{"compound": "Ag2O3", "space_group": "Fdd2", "system": "V substituting for Ag, 1 in 12", "method": "r²SCAN+rVV10", "substitution energy [eV]": -7.41}
{"compound": "WGeSi", "space_group": "P4mm", "system": "Ga substituting for Si (next to 1 Ge, 4 Si and 5 W), 1 in every 16 substituted", "method": "SOGGA11", "remark": "doubtful: it includes the strain energy of another functional's geometry", "substitution energy [eV]": 0.38}
{"compound": "Tl2Cr2PbO8", "space_group": "R-3m", "system": "Sn substituting for Cr, 1 in 4", "method": "HSE06", "substitution energy [eV]": 4.50}
{"compound": "1T'-tantalum(IV) telluride", "system": "Ti substituting for Ta (site 1 of 2), 1 in every 9 substituted", "method": "r2SCAN", "remark": "doubtful: it includes the strain energy of another functional's geometry", "substitution energy [eV]": -0.89}
{"compound": "PdNb2S6", "space_group": "C2/m", "system": "W substituting for Nb, 1 in 6", "method": "rVV10", "substitution energy [eV]": 1.60}
{"compound": "Zn2PdCaGe", "space_group": "C2", "system": "Al substituting for Zn (5-fold site), 1 in every 10 substituted", "method": "PBEsol", "substitution energy [eV]": -0.36}
{"compound": "Zn2Cd4STe5", "space_group": "Cm", "system": "Se substituting for Te (site 1 of 5), 1 in every 15 substituted", "method": "r²SCAN+rVV10", "substitution energy [eV]": -0.53}
{"compound": "Zn2Cd3S3Te2", "space_group": "Cm", "system": "Al substituting for Cd (site 2 of 3), 1 in every 9 substituted", "method": "WC", "remark": "doubtful: it includes the strain energy of another functional's geometry", "substitution energy [eV]": 0.29}
{"compound": "Ir3Zr2Mg", "space_group": "P4/mmm", "system": "Pt substituting for Ir (next to 6 Ir, 4 Mg and 4 Zr), 1 in every 12 substituted", "method": "PBEsol", "substitution energy [eV]": -0.36}
{"compound": "Ti5Si3 (pentatitanium trisilicide)", "space_group": "P6_3/mcm", "system": "Rh substituting for Ti (8-fold site), 1 in every 20 substituted", "method": "mBEEF", "remark": "doubtful: it includes the strain energy of another functional's geometry", "substitution energy [eV]": -0.08}
{"compound": "RhNbSe2Te2", "space_group": "Pm", "system": "Cl substituting for Se (next to 2 Nb and 1 Rh), 1 in 8", "method": "LDA", "remark": "doubtful: it includes the strain energy of another functional's geometry", "substitution energy [eV]": -0.30}
{"compound": "AuCaSrSi3", "space_group": "Fmmm", "system": "Sb substituting for Si (site 1 of 2), 1 in every 12 substituted", "method": "AM05", "remark": "doubtful: it includes the strain energy of another functional's geometry", "substitution energy [eV]": 0.64}
{"compound": "MoHfCN", "space_group": "P31m", "system": "W substituting for Mo (3-fold site), 1 in every 9 substituted", "method": "PBEsol", "substitution energy [eV]": 0.12}
{"compound": "ordered AlAs0.2Sb0.8", "space_group": "I-4", "system": "P substituting for Sb, 1 in every 16 substituted", "method": "r2SCAN", "substitution energy [eV]": -0.64}
{"compound": "TaLaN2O", "space_group": "Pmc2_1", "system": "Zr substituting for La (8-fold site), 1 in every 8 substituted", "method": "PBEsol", "substitution energy [eV]": 1.21}
{"compound": "wolframite-type scandium orthoniobate", "system": "vanadium substituting for Sc, 1 in every 4 substituted", "method": "PBEsol", "substitution energy [eV]": 3.88}